First-principles data

compound, system, theory, remark, number of free holes per dopant
Fd-3m germanium host with vanadium impurities at 3.12% occupancy of the Ge site (1.4×10²¹ cm⁻³), "periodically doped with neutral impurities, r2SCAN cell parameters from before doping, excluding SOC, CB edge read at the L point", HSE06 on r²SCAN geometries, not checked against measurements, 1